[HSE06] Ba₂Ca₂P₂O (I4/mmm, no. 139): volume = 25.7 Å³/atom
[LDA] LiSbS (P21/m), (100) surface, 8.8 Å film (remark: doubtful: it includes the strain energy of another functional's geometry): surface energy = 0.37 J/m2
[PBEsol] double perovskite Bi₂MnNiO₆ (P2₁/c, no. 14), Fᵢ⁰ defect, 40-site supercell, all Δμ = 0 relative to the elemental phases: formation energy = 0.46 eV
[MS-PBEl] D88 Zr₅Si₃, Bi_Zr defect (8-fold site), 1 of 20 replaced: density of states within about 0.4 eV of the Fermi level = 0.547 states/eV per atom